DFT results

Formula & Space group & Case & Theory & Remark & Result \\
\hline
Au$_2$B & P6$_3$/mmc & - & SevenNet-0 (machine-learned potential) & doubtful: it relaxed to a cell whose proportions differ from the given one's by over 8% & lowest optical-branch frequency at the BZ center (negative for an imaginary mode) 37.00 cm-1 \\
YPdP & P6$_3$/mmc & (0001)-plane biaxial strain: +2% & HISS & - & volume 19.0 Å^3/atom \\